First-principles data

- a-HfO2 (6.7 OH/nm²), reaction [C6H6N]* + HfCpCl3 → Cl* + [C6H6N]Hf(C5H5)Cl2 (HfCpCl3 = trichloro(cyclopentadienyl)hafnium) at a full inhibitor layer of aniline (bound by aniline + OH* → C6H6N* + H2O; 4.2 per nm²), less one molecule per cell,, in-plane cell area 1.19 nm², pressure of the gas 10 Pa: transition-state theory on r2SCAN+rVV10 (remark: not checked against measurements; from a constrained structure, not a true saddle; one patch of a glass that a learned potential made; with estimated vibrations) Arrhenius activation energy at 250 °C, relative to the adsorbed state 0.83 eV, lg(A/s⁻¹) for the forward reaction of the adsorbed reactant, T = 250 °C 12.0, log k (base 10, k in s⁻¹) for the surface reaction from the adsorbed state at 250 °C 4.0, log10 γ (γ = reaction probability per collision) at 250 °C -7.3